DFT results

## amorphous InGaZnO4 (cooled at 3 K/ps), O atom (neighbours Ga at 1.82 Å (which has 4 O), Zn at 1.98 Å (5 O), Zn at 2.03 Å (4 O), In at 2.24 Å (6 O); 2.3 Å from the defect) at an O vacancy (charge +2; the missing O was bonded to 2 Ga and 2 Zn; nearest metals Ga at 2.1 Å, Zn at 2.2 Å, Zn at 2.3 Å, Ga at 2.3 Å and In at 3.4 Å), 1 eV broadening, energy scale calibrated to ZnO's measured peak
r2SCAN with half a core hole results
remark: such values missed their lab check; a learned potential made the glass
O K-edge absorption onset at a cross section of 0.25 Mb: 531.91 eV
center of mass of the O K-edge XAS spectrum between 528 and 548 eV: 539.42 eV
O K-edge XAS peak position (1st of 2 peaks): 534.8 eV
O K-edge XAS peak position (peak 2 of 2): 541.1 eV